Relaxed structures from a DFT study of these cases:
- a Si vacancy with added 2 H near the interface of Si3N4 on Si(001)
- a Si vacancy near the interface of Si3N4 on Si(001)

They can include metastable forms and reference structures, such as a clean host or a free molecule. Learned potentials proposed many of the starting structures, and made any amorphous part.

A periodic cell (H20N72Si162, charge -1, net moment 1 μB), relaxed in r2SCAN:
254
Lattice="11.5491 0 0 0 11.5491 0 0.5542 0.4135 28.1478" pbc="T T T"
N 6.848 3.517 0.025
Si 6.557 8.934 0.031
N 11.394 5.003 0.065
N 6.556 10.624 0.114
H 0.099 5.97 0.231
N 4.029 3.924 0.454
N 4.158 0.215 0.563
Si 9.709 0.448 0.785
Si 9.921 4.542 0.968
Si 9.713 8.456 0.964
Si 2.469 3.451 1.13
Si 5.63 3.795 1.211
Si 2.548 11.516 1.229
Si 2.818 7.728 1.335
Si 5.648 11.409 1.403
Si 5.213 7.833 1.55
Si 9.964 2.364 2.214
Si 2.128 5.667 2.349
Si 9.771 6.38 2.369
Si 5.885 5.807 2.513
Si 9.631 10.2 2.476
Si 5.988 1.919 2.578
Si 2.171 9.644 2.583
Si 2.268 1.809 2.701
Si 5.721 9.682 2.93
Si 8.032 2.179 3.731
Si 0.187 6.069 3.705
Si 0.203 2.164 3.786
Si 7.876 6.061 3.779
Si 0.103 9.898 3.767
Si 3.97 5.786 3.902
Si 7.829 9.862 3.959
Si 4.145 1.952 4.061
Si 3.85 9.749 4.229
Si 0.191 4.126 5.118
Si 7.935 4.097 5.136
Si 0.174 7.945 5.148
Si 0.172 0.243 5.191
Si 7.899 0.288 5.232
Si 4.058 3.949 5.325
Si 3.961 7.719 5.341
Si 7.859 7.902 5.255
Si 4.01 0.144 5.499
Si 9.841 4.088 6.533
Si 9.822 0.211 6.601
Si 2.068 4.06 6.583
Si 6.032 4.065 6.599
Si 2.026 7.875 6.629
Si 5.944 7.865 6.633
Si 9.821 7.891 6.567
Si 2.017 0.231 6.692
Si 6.018 0.218 6.693
Si 9.831 2.176 7.928
Si 2.046 2.178 8.001
Si 5.991 2.17 8.008
Si 2.061 5.966 7.985
Si 5.99 5.97 8.017
Si 9.835 5.984 7.955
Si 2.074 9.805 7.988
Si 5.984 9.8 7.998
Si 9.827 9.811 7.958
Si 4.013 2.184 9.316
Si 7.937 2.176 9.335
Si 4.007 6.004 9.328
Si 4.022 9.828 9.324
Si 7.913 9.809 9.349
Si 11.699 2.181 9.373
Si 7.937 5.999 9.362
Si 11.723 5.979 9.377
Si 11.729 9.798 9.375
Si 4.018 0.227 10.638
Si 7.931 0.23 10.657
Si 11.736 0.219 10.673
Si 4 4.098 10.703
Si 7.927 4.084 10.735
Si 4.012 7.916 10.731
Si 11.729 4.093 10.767
Si 7.93 7.916 10.757
Si 11.746 7.883 10.78
Si 5.968 0.268 11.945
Si 2.111 0.255 12.027
Si 5.945 4.115 12.022
Si 9.841 0.177 12.05
Si 2.113 4.105 12.133
Si 9.832 4.079 12.146
Si 5.96 7.911 12.066
Si 2.116 7.934 12.182
Si 9.841 7.923 12.172
Si 5.894 2.18 13.321
Si 5.999 9.912 13.296
Si 2.16 2.147 13.439
Si 9.89 2.08 13.402
Si 5.928 5.984 13.465
Si 9.782 5.996 13.546
Si 2.088 9.949 13.463
Si 9.915 9.881 13.531
Si 2.15 5.99 13.588
Si 7.86 2.049 14.543
Si 4.101 10.145 14.63
Si 7.885 9.788 14.701
Si 11.812 2.041 14.819
Si 4.063 2.202 14.832
Si 7.802 5.901 14.886
Si 11.717 6.031 14.901
Si 4.111 6.016 14.998
Si 11.816 10.021 15.035
Si 4.142 8.245 15.916
Si 7.763 11.757 15.947
Si 7.838 3.801 16.053
Si 11.664 3.974 16.068
Si 7.747 7.897 16.143
Si 3.839 0.338 16.207
Si 11.829 7.985 16.241
Si 4.078 4.003 16.44
Si 11.64 0.454 16.627
H 9.575 9.77 17.162
Si 9.748 3.224 17.27
Si 9.725 8.277 17.295
Si 5.897 11.733 17.339
Si 9.478 0.758 17.402
Si 2.372 8.467 17.359
Si 1.932 3.847 17.475
Si 5.87 8.55 17.46
Si 6.149 3.266 17.63
H 2.431 10.771 17.695
H 1.802 1.097 18.127
N 6.018 10.161 18.154
N 0.801 0.915 18.265
N 2.207 9.947 18.256
N 6.22 1.587 18.423
N 2.724 7.259 18.545
N 5.621 7.374 18.725
N 9.763 4.061 18.848
H 6.372 6.693 18.806
H 6.777 10.14 18.846
H 11.527 7.127 18.947
N 6.637 4.348 18.961
N 1.318 4.597 18.969
Si 4.165 6.789 19.399
N 11.071 9.87 19.41
N 4.012 5.061 19.465
Si 9.785 11.079 19.456
Si 1.316 7.26 19.561
Si 9.812 8.633 19.598
Si 8.21 4.067 19.672
Si 11.309 4.199 19.7
Si 1.228 10.106 19.681
Si 0.457 1.139 20.015
N 8.655 9.927 20.085
Si 6.395 1.671 20.18
Si 5.365 4.279 20.205
Si 2.46 4.899 20.291
N 10.429 0.655 20.524
N 11.93 2.774 20.505
N 1.575 8.699 20.524
N 7.809 2.6 20.597
N 5.101 2.684 20.709
N 1.555 11.498 20.738
H 9.827 1.431 20.785
H 3.988 10.224 20.822
N 1.728 6.318 20.882
N 9.31 7.684 20.994
H 6.087 8.614 21.039
N 8.391 5.013 21.109
N 10.965 4.977 21.243
N 4.143 7.156 21.174
N 5.985 0.522 21.473
Si 2.564 7.736 21.51
H 6.512 5.771 21.622
Si 8.314 9.119 21.591
N 5.772 5.082 21.684
Si 9.624 6.083 21.686
N 3.08 4.339 21.817
N 6.584 9.148 21.753
N 3.962 10.364 21.835
Si 11.238 3.382 21.96
Si 8.284 3.546 21.989
Si 4.879 1.75 22.137
Si 4.27 5.694 22.204
Si 2.614 11.44 22.168
N 3.167 1.529 22.341
Si 5.678 10.531 22.262
N 9.765 2.73 22.374
H 11.579 8.699 22.425
Si 2.506 3.056 22.813
H 10.994 11.512 22.78
N 11.306 7.942 23.042
N 0.813 2.965 23.148
N 2.412 8.071 23.104
N 8.943 9.481 23.221
N 9.311 6.359 23.425
N 7.983 3.761 23.708
N 8.211 0.9 23.843
N 5.431 2 23.799
Si 9.818 8.04 23.82
N 2.081 10.816 23.775
N 10.875 11.476 23.794
Si 9.097 2.369 23.895
N 4.206 5.923 23.911
Si 1.109 7.409 23.913
N 6.032 10.793 23.98
N 1.356 5.764 24.067
H 4.416 7.9 24.242
Si 9.214 11.032 24.157
Si 2.658 9.236 24.302
Si 6.576 0.847 24.423
N 3.061 3.49 24.361
H 0.578 5.248 24.461
Si 8.391 5.279 24.472
Si 2.814 5.17 24.725
N 4.287 8.801 24.693
Si 0.788 11.509 24.748
Si 11.984 2.712 24.792
N 7.043 6.262 24.874
Si 4.455 2.764 25.048
Si 5.49 5.61 25.001
N 10.279 2.474 25.053
N 1.402 8.407 25.317
Si 5.549 9.746 25.272
N 1.286 1.458 25.508
N 10.096 8.365 25.547
N 5.227 4.107 25.773
N 8.805 10.805 25.843
N 11.95 4.053 25.861
N 9.111 4.838 26.009
N 11.891 10.69 26.134
N 6.573 0.979 26.17
Si 10.314 3.684 26.232
Si 11.662 9.011 26.25
N 3.919 1.702 26.299
N 6.979 8.811 26.273
Si 8.818 9.194 26.344
Si 6.768 7.046 26.429
N 2.807 5.311 26.467
N 4.753 10.553 26.519
N 5.192 6.489 26.555
Si 2.298 1.692 26.917
Si 5.035 0.611 26.988
H 4.032 10.015 26.981
Si 8.001 11.914 27.013
Si 1.408 4.547 27.13
Si 4.434 5.037 27.052
H 10.299 3.237 27.623
Si 8.582 5.056 27.672
N 7.794 6.559 27.673
Si 11.996 11.057 27.811
N 9.033 1.311 27.88
N 2.05 3.16 27.92
N 11.599 9.231 28.02
N 2.036 11.866 27.986
H 7.734 2.96 28.118
H 8.381 7.291 28.063
H 2.99 8.326 28.053
N 8.838 8.981 28.057

A periodic cell (H20N72Si162), relaxed in r2SCAN:
254
Lattice="11.5491 0 0 0 11.5491 0 0.5542 0.4135 28.1478" pbc="T T T"
N 6.867 3.534 0.031
Si 6.57 8.953 0.037
N 11.408 5.03 0.105
N 6.566 10.641 0.126
H 0.107 5.998 0.275
N 4.042 3.934 0.472
N 4.162 0.223 0.577
Si 9.721 0.46 0.795
Si 9.924 4.562 0.982
Si 9.726 8.474 0.965
Si 2.484 3.457 1.148
Si 5.645 3.797 1.215
Si 2.552 11.516 1.236
Si 2.817 7.718 1.322
Si 5.651 11.411 1.413
Si 5.214 7.832 1.539
Si 9.968 2.368 2.217
Si 2.125 5.659 2.344
Si 9.771 6.393 2.377
Si 5.885 5.807 2.508
Si 9.634 10.205 2.483
Si 5.994 1.913 2.577
Si 2.162 9.63 2.571
Si 2.267 1.799 2.705
Si 5.716 9.671 2.928
Si 8.037 2.153 3.724
Si 0.183 6.048 3.702
Si 0.2 2.139 3.788
Si 7.873 6.044 3.77
Si 0.098 9.872 3.767
Si 3.964 5.764 3.887
Si 7.826 9.838 3.949
Si 4.145 1.921 4.053
Si 3.837 9.725 4.215
Si 0.179 4.098 5.111
Si 7.926 4.069 5.114
Si 0.162 7.915 5.145
Si 0.161 0.212 5.192
Si 7.89 0.259 5.222
Si 7.848 7.877 5.241
Si 4.041 3.916 5.298
Si 3.942 7.691 5.316
Si 3.999 0.11 5.489
Si 9.822 4.043 6.516
Si 9.804 0.164 6.598
Si 2.058 4.017 6.563
Si 6.014 4.017 6.555
Si 2.016 7.834 6.614
Si 5.923 7.827 6.594
Si 9.802 7.843 6.557
Si 2.007 0.188 6.687
Si 6.006 0.171 6.678
Si 9.804 2.132 7.916
Si 5.956 5.917 7.95
Si 9.804 5.928 7.939
Si 2.031 2.137 7.984
Si 5.967 2.13 7.972
Si 2.048 5.917 7.958
Si 5.961 9.742 7.969
Si 2.058 9.754 7.975
Si 9.798 9.755 7.951
Si 4.001 2.135 9.291
Si 7.896 2.127 9.31
Si 11.679 2.132 9.348
Si 4.002 5.938 9.283
Si 7.869 5.923 9.304
Si 11.705 5.912 9.337
Si 7.871 9.722 9.335
Si 4.011 9.756 9.304
Si 11.707 9.728 9.353
Si 4.005 0.165 10.592
Si 7.877 0.163 10.604
Si 11.703 0.159 10.628
Si 3.987 4.049 10.676
Si 7.855 4.036 10.706
Si 11.707 4.039 10.742
Si 4.008 7.827 10.695
Si 7.867 7.797 10.722
Si 11.718 7.798 10.743
Si 5.929 0.19 11.931
Si 2.095 0.181 11.956
Si 9.782 11.658 11.969
Si 5.892 4.044 12.05
Si 2.107 4.06 12.096
Si 9.771 4.068 12.066
Si 2.112 7.803 12.117
Si 5.92 7.78 12.085
Si 9.781 7.767 12.096
Si 9.769 2.065 13.24
Si 2.116 2.078 13.349
Si 5.85 2.076 13.34
Si 9.799 9.739 13.347
Si 2.055 9.829 13.32
Si 6.019 9.819 13.259
Si 2.131 5.907 13.602
Si 5.883 5.873 13.556
Si 9.789 5.903 13.574
Si 7.833 2.009 14.538
Si 4.059 9.887 14.534
Si 11.681 2.056 14.563
Si 7.876 9.702 14.694
Si 11.699 9.748 14.717
Si 3.956 2.152 14.855
Si 7.812 5.826 14.919
Si 11.738 5.933 14.965
Si 4.035 5.876 15.099
Si 7.894 11.702 15.914
Si 11.6 11.742 15.935
Si 4.152 8.13 15.986
Si 4.245 11.69 15.992
Si 7.864 3.728 16.087
Si 11.703 3.82 16.082
Si 7.812 7.832 16.169
Si 0.332 7.957 16.247
Si 3.981 3.809 16.605
H 1.37 11.78 16.615
H 9.627 9.784 17.093
Si 9.721 0.7 17.313
Si 9.803 3.17 17.296
Si 9.789 8.304 17.31
Si 2.422 8.668 17.412
Si 5.946 8.48 17.475
Si 6.092 11.655 17.455
Si 6.171 3.207 17.655
Si 1.785 3.433 17.749
H 2.072 1.088 18.124
N 6.164 10.084 18.197
N 2.236 10.157 18.174
N 6.305 1.526 18.473
N 2.79 7.363 18.536
N 1.626 1.879 18.583
N 5.672 7.335 18.746
H 6.408 6.641 18.849
N 9.8 4.019 18.881
N 1.295 4.632 18.948
H 11.599 7.242 18.939
H 6.891 10.033 18.923
N 6.643 4.322 18.953
Si 4.184 6.807 19.411
N 11.208 9.923 19.411
Si 10.011 11.177 19.428
N 4.007 5.074 19.454
Si 1.388 7.368 19.552
Si 9.903 8.742 19.613
Si 1.386 10.175 19.646
Si 8.224 4.079 19.681
Si 11.323 4.297 19.778
Si 0.819 1.429 20.084
N 8.819 10.105 20.126
Si 6.436 1.685 20.242
Si 5.358 4.286 20.203
N 10.714 0.902 20.265
Si 2.447 4.921 20.29
H 10.074 1.666 20.458
N 1.681 8.78 20.545
N 7.834 2.634 20.629
N 5.109 2.688 20.703
N 0.511 2.99 20.687
N 1.669 11.569 20.733
N 1.751 6.372 20.85
H 4.027 10.236 20.871
N 9.33 7.786 20.978
H 6.156 8.656 21.047
N 8.388 5.073 21.088
N 4.181 7.17 21.188
N 10.945 5.11 21.288
N 6.016 0.566 21.525
Si 2.609 7.766 21.527
H 6.519 5.775 21.608
Si 8.388 9.237 21.587
N 5.781 5.085 21.679
Si 9.594 6.18 21.683
N 6.659 9.237 21.716
N 3.086 4.386 21.828
N 4.013 10.396 21.881
Si 8.301 3.615 22.005
Si 11.252 3.534 22.069
Si 4.89 1.792 22.166
Si 4.288 5.709 22.22
Si 2.665 11.476 22.194
Si 5.722 10.571 22.292
N 3.177 1.58 22.378
N 9.79 2.81 22.392
H 11.615 8.751 22.451
Si 2.509 3.113 22.846
H 11.035 11.583 22.798
N 11.326 7.987 23.052
N 2.438 8.086 23.122
N 0.824 3.057 23.233
N 8.986 9.559 23.228
N 9.285 6.442 23.418
N 7.992 3.827 23.718
N 5.45 2.037 23.822
Si 9.835 8.103 23.826
N 2.106 10.846 23.787
N 10.904 11.546 23.809
N 8.233 0.957 23.86
Si 9.109 2.431 23.909
N 4.226 5.953 23.927
Si 1.125 7.44 23.928
N 6.07 10.823 24.005
N 1.365 5.797 24.103
Si 9.243 11.095 24.176
H 4.444 7.928 24.25
Si 2.683 9.262 24.313
Si 6.599 0.885 24.444
N 3.091 3.534 24.385
H 0.6 5.29 24.538
Si 8.396 5.347 24.481
N 4.315 8.83 24.7
Si 2.832 5.209 24.753
Si 0.815 11.546 24.763
Si 11.986 2.748 24.85
N 7.045 6.313 24.895
Si 5.5 5.645 25.026
N 10.278 2.521 25.083
Si 4.476 2.801 25.073
N 1.422 8.442 25.328
Si 5.571 9.775 25.289
N 1.302 1.491 25.536
N 10.111 8.404 25.553
N 5.249 4.143 25.8
N 11.951 4.089 25.913
N 8.822 10.845 25.855
N 9.122 4.905 26.015
N 11.902 10.721 26.139
N 6.586 1.011 26.191
N 3.934 1.736 26.32
Si 10.309 3.737 26.255
N 6.994 8.846 26.288
Si 11.678 9.042 26.256
Si 8.834 9.231 26.352
N 2.82 5.34 26.496
Si 6.773 7.082 26.452
N 4.762 10.582 26.527
N 5.198 6.523 26.583
Si 2.314 1.72 26.939
Si 5.046 0.637 27.002
H 4.037 10.045 26.984
Si 8.011 11.942 27.031
Si 4.448 5.065 27.077
Si 1.423 4.579 27.167
H 10.252 3.271 27.638
Si 8.587 5.092 27.683
N 7.792 6.59 27.702
Si 12.007 11.08 27.817
N 9.04 1.333 27.904
N 2.061 3.182 27.944
H 2.987 8.312 28.04
N 11.613 9.254 28.026
N 2.045 11.885 27.994
H 7.763 2.981 28.121
H 8.395 7.318 28.075
N 8.853 9.006 28.063

A periodic cell (H20N72Si162), relaxed in r2SCAN:
254
Lattice="11.5491 0 0 0 11.5491 0 0.5542 0.4135 28.1478" pbc="T T T"
N 6.862 3.536 0.027
Si 6.563 8.954 0.042
N 11.402 5.032 0.101
N 6.558 10.642 0.122
H 0.11 5.996 0.28
N 4.038 3.935 0.47
N 4.158 0.226 0.576
Si 9.716 0.463 0.795
Si 9.92 4.565 0.981
Si 9.72 8.475 0.967
Si 2.481 3.458 1.148
Si 5.643 3.8 1.214
Si 2.549 11.519 1.237
Si 2.817 7.723 1.324
Si 5.647 11.416 1.413
Si 5.213 7.834 1.543
Si 9.968 2.372 2.215
Si 2.127 5.663 2.344
Si 9.771 6.396 2.377
Si 5.887 5.809 2.507
Si 9.635 10.209 2.482
Si 5.995 1.918 2.576
Si 2.166 9.634 2.572
Si 2.268 1.802 2.706
Si 5.719 9.677 2.927
Si 8.039 2.16 3.722
Si 0.187 6.055 3.7
Si 0.202 2.146 3.785
Si 7.875 6.05 3.771
Si 0.103 9.881 3.763
Si 3.969 5.769 3.888
Si 7.828 9.846 3.949
Si 4.148 1.927 4.054
Si 3.842 9.73 4.217
Si 0.187 4.105 5.107
Si 7.933 4.075 5.113
Si 0.172 7.925 5.14
Si 0.169 0.22 5.19
Si 7.897 0.266 5.221
Si 7.856 7.885 5.239
Si 4.05 3.923 5.299
Si 3.953 7.697 5.317
Si 4.007 0.117 5.49
Si 9.833 4.051 6.511
Si 9.814 7.856 6.548
Si 9.814 0.172 6.594
Si 2.067 4.025 6.561
Si 6.025 4.025 6.557
Si 2.025 7.843 6.612
Si 5.935 7.835 6.598
Si 2.016 0.196 6.685
Si 6.016 0.179 6.678
Si 9.819 2.141 7.91
Si 9.823 5.942 7.924
Si 9.812 9.764 7.946
Si 2.045 2.145 7.984
Si 5.982 2.137 7.974
Si 2.06 5.926 7.956
Si 5.975 5.925 7.953
Si 2.072 9.763 7.974
Si 5.976 9.752 7.971
Si 4.015 2.144 9.291
Si 7.916 2.135 9.307
Si 11.691 2.14 9.345
Si 4.017 5.949 9.28
Si 7.901 5.938 9.296
Si 11.716 5.924 9.331
Si 7.891 9.735 9.334
Si 11.72 9.739 9.349
Si 4.025 9.768 9.303
Si 4.025 0.176 10.596
Si 7.9 0.175 10.606
Si 11.723 0.167 10.627
Si 4.01 4.061 10.672
Si 7.889 4.051 10.694
Si 11.721 4.051 10.733
Si 4.026 7.838 10.691
Si 7.887 7.81 10.72
Si 11.733 7.809 10.739
Si 5.957 0.206 11.928
Si 2.111 0.193 11.959
Si 5.932 4.064 12.028
Si 9.81 11.666 11.976
Si 2.12 4.07 12.081
Si 9.797 4.06 12.074
Si 2.126 7.818 12.109
Si 5.941 7.803 12.077
Si 9.803 7.784 12.101
Si 2.162 2.1 13.341
Si 5.885 2.113 13.315
Si 9.808 2.056 13.27
Si 2.1 9.836 13.323
Si 6.011 9.834 13.258
Si 9.816 9.758 13.369
Si 5.9 5.89 13.536
Si 2.146 5.917 13.584
Si 9.788 5.909 13.564
Si 7.857 2.008 14.539
Si 11.752 2.043 14.594
Si 4.085 9.983 14.553
Si 7.878 9.724 14.69
Si 11.752 9.762 14.734
Si 4.023 2.161 14.805
Si 7.815 5.834 14.918
Si 11.741 5.915 14.934
Si 4.048 5.89 15.078
Si 4.147 8.162 15.938
Si 7.867 11.707 15.933
Si 11.616 11.742 15.968
Si 7.857 3.731 16.085
Si 11.699 3.825 16.084
Si 4.011 11.769 16.067
Si 7.782 7.85 16.159
Si 11.835 7.923 16.224
Si 3.985 3.812 16.56
H 9.647 9.784 17.107
Si 9.724 0.698 17.315
Si 9.794 3.172 17.291
Si 9.755 8.298 17.313
Si 2.371 8.517 17.352
Si 5.997 11.681 17.397
Si 5.902 8.499 17.462
Si 6.152 3.209 17.645
H 2.109 10.819 17.569
Si 1.786 3.457 17.734
H 2.119 1.161 18.087
N 2.154 10.037 18.219
N 6.072 10.108 18.171
N 6.266 1.534 18.457
N 1.606 1.89 18.573
N 2.752 7.334 18.553
N 5.644 7.343 18.735
H 6.376 6.642 18.81
N 9.792 4.019 18.879
N 6.63 4.325 18.948
H 6.795 10.076 18.9
N 1.286 4.641 18.953
H 11.567 7.221 18.952
Si 4.172 6.795 19.412
Si 9.96 11.182 19.441
N 3.995 5.067 19.46
N 11.151 9.917 19.457
Si 1.353 7.317 19.572
Si 9.841 8.737 19.617
Si 8.21 4.074 19.673
Si 1.286 10.146 19.74
Si 11.309 4.297 19.775
Si 0.797 1.431 20.073
N 8.767 10.104 20.132
Si 6.414 1.679 20.221
Si 5.353 4.282 20.199
N 10.693 0.903 20.267
Si 2.439 4.902 20.3
H 10.06 1.672 20.463
N 1.667 8.744 20.541
N 7.819 2.625 20.618
N 5.097 2.687 20.702
N 0.501 2.989 20.683
N 1.642 11.559 20.734
N 1.74 6.348 20.876
H 4.017 10.245 20.866
N 9.294 7.78 20.982
N 8.374 5.063 21.085
H 6.13 8.65 21.055
N 4.168 7.162 21.186
N 10.929 5.107 21.287
N 5.997 0.559 21.514
Si 2.599 7.743 21.538
H 6.511 5.772 21.606
Si 8.356 9.232 21.599
N 5.775 5.081 21.677
Si 9.573 6.173 21.684
N 6.63 9.224 21.733
N 3.084 4.372 21.834
N 3.994 10.392 21.878
Si 8.287 3.603 21.997
Si 11.239 3.531 22.067
Si 4.881 1.79 22.162
Si 4.283 5.697 22.221
Si 2.656 11.473 22.204
Si 5.705 10.571 22.294
N 3.164 1.575 22.372
N 9.778 2.801 22.385
H 11.598 8.769 22.48
H 11.019 11.592 22.798
Si 2.499 3.106 22.851
N 11.311 7.983 23.052
N 2.421 8.087 23.124
N 0.812 3.053 23.23
N 8.969 9.553 23.231
N 9.274 6.437 23.418
N 7.983 3.821 23.712
N 5.438 2.035 23.818
Si 9.82 8.097 23.829
N 2.091 10.843 23.787
N 10.892 11.54 23.808
N 8.221 0.954 23.856
Si 9.099 2.427 23.906
N 4.215 5.949 23.925
Si 1.11 7.437 23.932
N 6.056 10.824 24.004
N 1.354 5.794 24.103
H 4.435 7.928 24.246
Si 9.23 11.092 24.177
Si 2.671 9.258 24.319
Si 6.588 0.885 24.443
N 3.078 3.529 24.388
H 0.591 5.288 24.544
Si 8.385 5.34 24.48
N 4.304 8.829 24.697
Si 11.977 2.746 24.85
Si 2.821 5.205 24.753
Si 0.801 11.546 24.766
N 7.035 6.309 24.891
Si 5.491 5.644 25.026
N 10.269 2.519 25.078
Si 4.467 2.799 25.074
N 1.41 8.44 25.329
Si 5.562 9.774 25.29
N 1.294 1.489 25.534
N 10.1 8.402 25.554
N 5.239 4.141 25.798
N 11.942 4.086 25.914
N 8.812 10.843 25.854
N 9.113 4.901 26.011
N 11.892 10.719 26.14
N 6.578 1.012 26.188
N 3.927 1.732 26.318
Si 10.299 3.733 26.253
N 6.985 8.845 26.285
Si 11.667 9.041 26.26
Si 6.765 7.081 26.449
Si 8.823 9.231 26.354
N 2.812 5.34 26.495
N 4.751 10.582 26.525
N 5.189 6.523 26.579
Si 2.307 1.718 26.94
Si 5.039 0.636 27.003
H 4.036 10.041 26.993
Si 8.004 11.943 27.03
Si 4.44 5.065 27.077
Si 1.415 4.577 27.167
H 10.24 3.266 27.635
Si 8.583 5.093 27.682
N 7.787 6.59 27.695
Si 12 11.081 27.819
N 9.036 1.333 27.901
N 2.057 3.181 27.942
H 2.988 8.319 28.041
N 11.606 9.254 28.026
N 2.04 11.883 27.994
H 7.757 2.982 28.119
H 8.384 7.319 28.076
N 8.846 9.007 28.064
